First-principles data

1. InGaZnO$_{4}$ (amorphous, low density, 5.53 g/cm³), Zn atom (bonded to 5 O at 1.94 to 2.23 Å), melt-quench model no. 2, without defects: r2SCAN with semicore states (remark: such values missed their lab check; a learned potential made the glass) quadrupole coupling C_Q of ⁶⁷Zn 16.6 MHz